DFT results

harmonic transition-state theory on rev-vdW-DF2 predicts that the surface step cyclo[C(CH₂)CHCHCHCH]* → cyclo[C(CH)CHCHCHCH]* + H* on the Ni-terminated δ-Ni₂Si(100) surface, axes b < a < c (remark: this method missed its lab check on barriers) has a log10 of the forward rate constant in s⁻¹ (200 °C) of 1.4, a log10 of the forward rate constant in s⁻¹ (300 °C) of 3.4, a log10 of the forward rate constant in s⁻¹ (400 °C) of 4.9, a log10 of the backward rate constant in s⁻¹ (300 °C, per site at unit coverages) of 8.6 and a log10 of the reaction probability per collision from the gas (300 °C) of 0.0.
harmonic transition-state theory on RPBE//rev-vdW-DF2 predicts that the reaction Ni(iPr-amd)* + H* → Ni* + HiPr-amd* on Ni/Si-terminated NiSi(111) (HiPr-amd: N,N'-diisopropylacetamidine, iPr-amd: N,N'-diisopropylacetamidinate) (remark: no saddle was found on the path) has a log10 of the forward rate constant in s⁻¹ (200 °C, per site at unit coverages) of -4.5, a log10 of the forward rate constant in s⁻¹ (300 °C, per site at unit coverages) of -1.2, a log10 of the forward rate constant in s⁻¹ (400 °C, per site at unit coverages) of 1.2 and a log10 of the backward rate constant in s⁻¹ (300 °C, per site at unit coverages) of 7.2.
harmonic transition-state theory on r2SCAN+rVV10//rev-vdW-DF2 gives the dissociation of adsorbed CoH(PF₃) into adsorbed Co(PF₃) and H on Co(0001) (remark: the same calculation in rev-vdW-DF2 missed its lab check on barriers; a ligand is bound by another atom than usual) a log10 of the forward rate constant in s⁻¹ (200 °C) of 12.7, a log10 of the forward rate constant in s⁻¹ (300 °C) of 12.8 and a log10 of the forward rate constant in s⁻¹ (400 °C) of 12.9.
harmonic transition-state theory on RPBE//rev-vdW-DF2 predicts that C₂H₅* → CH₃* + CH₂* on Rh(111) has a log10 of the forward rate constant in s⁻¹ (200 °C) of 1.0, a log10 of the forward rate constant in s⁻¹ (300 °C) of 3.1, a log10 of the forward rate constant in s⁻¹ (400 °C) of 4.5 and a log10 of the backward rate constant in s⁻¹ (300 °C, per site at unit coverages) of 5.7.
harmonic transition-state theory on RPBE//rev-vdW-DF2 predicts that the elementary step AlH₃(N(CH₃)₃)* → AlH₂(N(CH₃)₃)* + H* over the Mo(110) slab (remark: it probably has a faster way to split) has a log10 of the forward rate constant in s⁻¹ (200 °C) of 12.4, a log10 of the forward rate constant in s⁻¹ (300 °C) of 12.6, a log10 of the forward rate constant in s⁻¹ (400 °C) of 12.6, a log10 of the backward rate constant in s⁻¹ (300 °C, per site at unit coverages) of 10.5 and a log10 of the reaction probability per collision from the gas (300 °C) of 0.0.
harmonic transition-state theory on RPBE//rev-vdW-DF2 gives Si₂H₆(ads) → SiH₃SiH₂(ads) + H(ads) on C54-TiSi₂(131) (Si/Ti termination, a < b < c) a log10 of the forward rate constant in s⁻¹ (200 °C) of 13.0, a log10 of the forward rate constant in s⁻¹ (300 °C) of 13.1, a log10 of the forward rate constant in s⁻¹ (400 °C) of 13.0 and a log10 of the reaction probability per collision from the gas (300 °C) of 0.0.
harmonic transition-state theory on r2SCAN+rVV10//rev-vdW-DF2 predicts that Ta–ligand bond scission (Ta((CH₃)₃CNH₂)(NH₂)* → Ta(NH₂)* + (CH₃)₃CNH₂*) on the N termination of ε-TaN(101̄1) (remark: the same calculation in rev-vdW-DF2 missed its lab check on barriers) has a log10 of the forward rate constant in s⁻¹ (200 °C) of 0.5, a log10 of the forward rate constant in s⁻¹ (300 °C) of 2.8, a log10 of the forward rate constant in s⁻¹ (400 °C) of 4.3 and a log10 of the backward rate constant in s⁻¹ (300 °C, per site at unit coverages) of 0.8.
harmonic transition-state theory on r2SCAN+rVV10//rev-vdW-DF2 gives the bond scission step HCN* → CH* + N* on the Mo/N-terminated (001) facet of β-Mo₂N (remark: the same calculation in rev-vdW-DF2 missed its lab check on barriers) a log10 of the forward rate constant in s⁻¹ (200 °C) of -5.4, a log10 of the forward rate constant in s⁻¹ (300 °C) of -2.1, a log10 of the forward rate constant in s⁻¹ (400 °C) of 0.2, a log10 of the backward rate constant in s⁻¹ (300 °C, per site at unit coverages) of -10.6 and a log10 of the reaction probability per collision from the gas (300 °C) of 0.0.
harmonic transition-state theory on RPBE//rev-vdW-DF2 gives the dissociation of adsorbed SiF₂(CH₃)₂ into adsorbed SiF(CH₃)₂ and F on Ru(0001) (remark: DFT didn't follow the whole path; the reactant is unbound in this method, so this means little) a log10 of the forward rate constant in s⁻¹ (200 °C) of -0.8, a log10 of the forward rate constant in s⁻¹ (300 °C) of 1.4 and a log10 of the forward rate constant in s⁻¹ (400 °C) of 3.0.
harmonic transition-state theory on RPBE//rev-vdW-DF2 gives Al(CH₃CH(CH₂)CH₃)2F* → Al(CH₃CH(CH₂)CH₃)2* + F* on the Al/Rh-terminated RhAl(110) surface a log10 of the forward rate constant in s⁻¹ (200 °C) of 4.9, a log10 of the forward rate constant in s⁻¹ (300 °C) of 6.4, a log10 of the forward rate constant in s⁻¹ (400 °C) of 7.4, a log10 of the backward rate constant in s⁻¹ (300 °C, per site at unit coverages) of 9.3 and a log10 of the reaction probability per collision from the gas (300 °C) of -10.0.
harmonic transition-state theory on r2SCAN+rVV10//rev-vdW-DF2 predicts that the elementary step SiH₂OC(CH₃)(CHC(CH₃)(O))* → SiHOC(CH₃)(CHC(CH₃)(O))* + H* over the Cu(111) slab (remark: the same calculation in rev-vdW-DF2 missed its lab check on barriers) has a log10 of the forward rate constant in s⁻¹ (200 °C) of 10.8, a log10 of the forward rate constant in s⁻¹ (300 °C) of 11.2, a log10 of the forward rate constant in s⁻¹ (400 °C) of 11.5 and a log10 of the backward rate constant in s⁻¹ (300 °C, per site at unit coverages) of 11.3.
harmonic transition-state theory on r2SCAN+rVV10//rev-vdW-DF2 gives the cyclo[CH(SiCl)CHCHCHCH](a) → Cp(a) + SiCl(a) step on a CoSi(100) slab with mixed Co–Si termination (remark: the same calculation in rev-vdW-DF2 missed its lab check on barriers; the slab's lower magnetic state isn't used) a log10 of the forward rate constant in s⁻¹ (200 °C) of 5.0, a log10 of the forward rate constant in s⁻¹ (300 °C) of 6.4, a log10 of the forward rate constant in s⁻¹ (400 °C) of 7.5 and a log10 of the backward rate constant in s⁻¹ (300 °C, per site at unit coverages) of 8.7.
harmonic transition-state theory on r2SCAN+rVV10//rev-vdW-DF2 predicts that the Ti(NH₃)Br₄* fragmentation step giving TiBr₄* + NH₃* on a TiN(100) slab with an N/Ti mixed termination (remark: the same calculation in rev-vdW-DF2 missed its lab check on barriers; only an estimate, as no saddle converged) has a log10 of the forward rate constant in s⁻¹ (200 °C) of 4.7, a log10 of the forward rate constant in s⁻¹ (300 °C) of 6.4 and a log10 of the forward rate constant in s⁻¹ (400 °C) of 7.7.
harmonic transition-state theory on optB88-vdW//rev-vdW-DF2 predicts that breakdown of CCC already adsorbed on Si-terminated NiSi₂(111) into C2* and adsorbed C (remark: the same calculation in rev-vdW-DF2 missed its lab check on barriers; the surface itself rearranges) has a log10 of the forward rate constant in s⁻¹ (200 °C) of -4.6, a log10 of the forward rate constant in s⁻¹ (300 °C) of -1.5, a log10 of the forward rate constant in s⁻¹ (400 °C) of 0.6 and a log10 of the backward rate constant in s⁻¹ (300 °C, per site at unit coverages) of 5.5.
harmonic transition-state theory on optB88-vdW//rev-vdW-DF2 predicts that Ru(CO)₂(a) → Ru(CO)(a) + CO(a) on the (110) face of CsCl-prototype RuSi terminated by both Ru and Si (remark: the same calculation in rev-vdW-DF2 missed its lab check on barriers) has a log10 of the forward rate constant in s⁻¹ (200 °C) of 5.5, a log10 of the forward rate constant in s⁻¹ (300 °C) of 6.8, a log10 of the forward rate constant in s⁻¹ (400 °C) of 7.7 and a log10 of the backward rate constant in s⁻¹ (300 °C, per site at unit coverages) of 10.0.
harmonic transition-state theory on r2SCAN+rVV10//rev-vdW-DF2 predicts that the reaction MoH2Cp2* → MoH2(cyclo[CCHCHCHCH])(Cp)* + H* on Si-terminated Mo3Si(110) (remark: the same calculation in rev-vdW-DF2 missed its lab check on barriers) has a log10 of the forward rate constant in s⁻¹ (200 °C) of 12.1, a log10 of the forward rate constant in s⁻¹ (300 °C) of 12.3, a log10 of the forward rate constant in s⁻¹ (400 °C) of 12.5, a log10 of the backward rate constant in s⁻¹ (300 °C, per site at unit coverages) of 1.3 and a log10 of the reaction probability per collision from the gas (300 °C) of 0.0.
harmonic transition-state theory on RPBE//rev-vdW-DF2 predicts that Ir(CF₃C(O)CC(CF₃)O)(CO)₂* → Ir(CO)₂* + CF₃C(O)CC(CF₃)O* on Ir(211) has a log10 of the forward rate constant in s⁻¹ (200 °C) of 13.0, a log10 of the forward rate constant in s⁻¹ (300 °C) of 13.1, a log10 of the forward rate constant in s⁻¹ (400 °C) of 13.1 and a log10 of the backward rate constant in s⁻¹ (300 °C, per site at unit coverages) of 0.6.
harmonic transition-state theory on optB88-vdW//rev-vdW-DF2 gives SiH₃SiH₂SiH₂(ads) → SiH₃SiH₂(ads) + SiH₂(ads) on ScSi(010) (Sc/Si termination, cell axes c < a < b) (remark: the same calculation in rev-vdW-DF2 missed its lab check on barriers; the program warned about an electronic state) a log10 of the forward rate constant in s⁻¹ (200 °C) of 6.1, a log10 of the forward rate constant in s⁻¹ (300 °C) of 7.3, a log10 of the forward rate constant in s⁻¹ (400 °C) of 8.1 and a log10 of the backward rate constant in s⁻¹ (300 °C, per site at unit coverages) of 3.4.
harmonic transition-state theory on r2SCAN+rVV10//rev-vdW-DF2 predicts that the reaction Al(dmap)I2* → AlI2* + dmap* on Al-terminated θ-CuAl2(001) (dmap: 1-dimethylamino-2-propoxide) (remark: the same calculation in rev-vdW-DF2 missed its lab check on barriers; DFT didn't follow the whole path) has a log10 of the forward rate constant in s⁻¹ (200 °C) of 0.4, a log10 of the forward rate constant in s⁻¹ (300 °C) of 2.6, a log10 of the forward rate constant in s⁻¹ (400 °C) of 4.2, a log10 of the backward rate constant in s⁻¹ (300 °C, per site at unit coverages) of 2.7 and a log10 of the reaction probability per collision from the gas (300 °C) of 0.0.
harmonic transition-state theory on rev-vdW-DF2 gives CH₃NH(a) → CH₃N(a) + H(a) on the Si-terminated (101̄2) face of TaSi₂ (remark: this method missed its lab check on barriers) a log10 of the forward rate constant in s⁻¹ (200 °C) of 3.0, a log10 of the forward rate constant in s⁻¹ (300 °C) of 4.8, a log10 of the forward rate constant in s⁻¹ (400 °C) of 6.1 and a log10 of the backward rate constant in s⁻¹ (300 °C, per site at unit coverages) of 1.8.
harmonic transition-state theory on rev-vdW-DF2 gives the reaction ScCp2* + AlH(CH3)2Cl* → Sc(CH3)Cp2* + AlH(CH3)Cl* on Al/Sc-terminated Al3Sc(111) (remark: this method missed its lab check on barriers; only an estimate, as no saddle converged) a log10 of the forward rate constant in s⁻¹ (200 °C, per site at unit coverages) of 0.0, a log10 of the forward rate constant in s⁻¹ (300 °C, per site at unit coverages) of 2.1, a log10 of the forward rate constant in s⁻¹ (400 °C, per site at unit coverages) of 3.6 and a log10 of the backward rate constant in s⁻¹ (300 °C, per site at unit coverages) of 5.0.
harmonic transition-state theory on r2SCAN+rVV10//rev-vdW-DF2 gives the reaction Ni(iPr-amd)2* → Ni(CH3CH(CH3)NC(CH3)NC(CH3)CH3)(iPr-amd)* + H* on Al/Ni-terminated NiAl(110) precovered with 21.9 Ni per nm² (1.64 nm² cell, iPr-amd: N,N'-diisopropylacetamidinate) (remark: the same calculation in rev-vdW-DF2 missed its lab check on clean surfaces' barriers; may include the slab's own magnetism; the barrier may be far too high, as the path may not begin at the reactant's lowest pose; the surface itself rearranges; may be too fast, as any rise to the separated fragments isn't counted) a log10 of the forward rate constant in s⁻¹ (200 °C) of 2.5, a log10 of the forward rate constant in s⁻¹ (300 °C) of 4.2 and a log10 of the forward rate constant in s⁻¹ (400 °C) of 5.3.
harmonic transition-state theory on r2SCAN+rVV10//rev-vdW-DF2 predicts that the reaction Al(CH3)* → Al* + CH3* on Al-terminated Al3Ti(110) (remark: the same calculation in rev-vdW-DF2 missed its lab check on barriers) has a log10 of the forward rate constant in s⁻¹ (200 °C) of -1.3, a log10 of the forward rate constant in s⁻¹ (300 °C) of 1.1, a log10 of the forward rate constant in s⁻¹ (400 °C) of 2.7 and a log10 of the backward rate constant in s⁻¹ (300 °C, per site at unit coverages) of 6.8.
harmonic transition-state theory on RPBE//rev-vdW-DF2 gives the surface reaction RhF₆(ads) + H(ads) → RhF₅(ads) + HF(ads) on the Si-terminated (011) surface of MnP-type RhSi (lattice parameters b < a < c) (remark: only an estimate, as no saddle converged; further bonds break past the saddle) a log10 of the forward rate constant in s⁻¹ (200 °C, per site at unit coverages) of -3.4, a log10 of the forward rate constant in s⁻¹ (300 °C, per site at unit coverages) of -0.5, a log10 of the forward rate constant in s⁻¹ (400 °C, per site at unit coverages) of 1.6 and a log10 of the backward rate constant in s⁻¹ (300 °C, per site at unit coverages) of -9.3.
harmonic transition-state theory on optB88-vdW//rev-vdW-DF2 predicts that the conversion of Pt(CH₂CHCH₂)* + H* to Pt* + CH₃CHCH₂* on the Si termination of PtSi(011) (cell axes b < a < c) (remark: the same calculation in rev-vdW-DF2 missed its lab check on barriers; the saddle is mainly another motion than the bond's breaking) has a log10 of the forward rate constant in s⁻¹ (200 °C, per site at unit coverages) of -3.1, a log10 of the forward rate constant in s⁻¹ (300 °C, per site at unit coverages) of -0.2, a log10 of the forward rate constant in s⁻¹ (400 °C, per site at unit coverages) of 1.8 and a log10 of the backward rate constant in s⁻¹ (300 °C, per site at unit coverages) of 3.7.
harmonic transition-state theory on r2SCAN+rVV10//rev-vdW-DF2 predicts that the dissociation of adsorbed CH₂C into adsorbed CHC and H on Pt(111) (remark: the same calculation in rev-vdW-DF2 missed its lab check on barriers) has a log10 of the forward rate constant in s⁻¹ (200 °C) of -0.9, a log10 of the forward rate constant in s⁻¹ (300 °C) of 1.6, a log10 of the forward rate constant in s⁻¹ (400 °C) of 3.4 and a log10 of the backward rate constant in s⁻¹ (300 °C, per site at unit coverages) of 6.2.
harmonic transition-state theory on rev-vdW-DF2 predicts that the reaction Hacac* → acac* + H* on Si-terminated IrSi(011) (axes b < a < c) (Hacac: acetylacetone (enol), acac: acetylacetonate) (remark: this method missed its lab check on barriers) has a log10 of the forward rate constant in s⁻¹ (200 °C) of 11.3, a log10 of the forward rate constant in s⁻¹ (300 °C) of 11.6, a log10 of the forward rate constant in s⁻¹ (400 °C) of 11.8, a log10 of the backward rate constant in s⁻¹ (300 °C, per site at unit coverages) of 7.4 and a log10 of the reaction probability per collision from the gas (300 °C) of 0.0.
harmonic transition-state theory on optB88-vdW//rev-vdW-DF2 gives H₂O(a) + I(a) → HI(a) + OH(a) on tetragonal MoSi₂(112) (Si-terminated) (remark: the same calculation in rev-vdW-DF2 missed its lab check on barriers) a log10 of the forward rate constant in s⁻¹ (200 °C, per site at unit coverages) of 10.2, a log10 of the forward rate constant in s⁻¹ (300 °C, per site at unit coverages) of 10.5, a log10 of the forward rate constant in s⁻¹ (400 °C, per site at unit coverages) of 10.7 and a log10 of the backward rate constant in s⁻¹ (300 °C, per site at unit coverages) of 11.9.